Simulation summary

We ran r2SCAN on a near-interface Ge dangling bond backed by three Ge, GeO2 on Ge(001) (1.5 Å into the Ge from interface 2, total charge 0, reaction: Ge• + NH3 → Ge-NH2 + H) (remark: one path at one site in one model; the bonds that change differ from those named; the released atom ends up bonded, not free; an end point may not be fully relaxed; may include a change elsewhere in the stack; not checked against measurements) and found that its energy of the transition state relative to the final state is 1.06 eV.

When the etch step (*Ge)Ge(OH)3 + HF(g) → *GeH + GeF(OH)3(g) (HF breaking the last Ge-Ge back bond; once the site has reacted with 2 H2O) on H/Ge(100)-(2×1) with H-Ge-Ge-H dimers (simulation cell of 1.28 nm²) is calculated with r²SCAN+rVV10 (remark: this method missed its lab check on barriers; may include the relief of strain in an etched pit), the reverse barrier from the adsorbed products is 1.71 eV.